Simulation summary

- Ba3Rh2HfO9 (P-3m1), 300 K: r²SCAN median phonon MFP for thermal transport 37 nm, median speed of heat-carrying phonons 3.1 km s⁻¹, median lifetime of heat-carrying phonons 11 ps
- orthorhombic zinc silicon nitride, 300 K: r²SCAN median phonon MFP for thermal transport 690 nm, median speed of heat-carrying phonons 4.7 km s⁻¹, median lifetime of heat-carrying phonons 130 ps